Simulation summary

| crystal | symmetry | functional | result |
|---|---|---|---|
| Tl3Pb | P63/mmc | DFT (LDA) | a-axis lattice constant 6.750 Å; lattice parameter c 5.581 Å; ρ 12.37 g/cm³; mean nearest-neighbor separation 3.363 Å |
| SnTaBa2O6 | P4/mmm, #123 | DFT (LDA) | ΔH_f -2.96 eV per atom |